Computed values

Formula & System & Method & Remark & ¹⁷O quadrupole coupling C_Q (eQV_zz/h) [MHz] \\
\hline
a-InGaZnO4 (cooling rate 3 K/ps) & O atom (bonded to 2 Ga and 1 Zn at 1.89 to 2.02 Å), sample 3, generated by quenching, no defect introduced & HSE06 on r2SCAN geometries & such values missed their lab check; a learned potential made the glass & -1.88 \\